Calculated properties

crystal; system; method; remark; site spin magnetisation (Voronoi-cell integration) [electrons]
4H-silicon carbide; (F(C) + B(Si)) complex, 4H polytype, charge +1, spin 1/2, on the hexagonal site of Si and the quasi-cubic site of C, about C1 symmetry, nucleus: Si with 4 C at 1.89 to 1.92 Å, 3.11 Å from the atom with the most spin; DD-PBE0 on HSE06 geometries; this charge is never the stable one; 0.018